First-principles data

At the DFT-PBE level, Ga4P3Sb (P-43m, cubic) (remark: doubtful: it includes the strain energy of another functional's geometry) shows a formation energy referenced to the F-43m phases of GaSb and GaP of 54.21 meV atom⁻¹.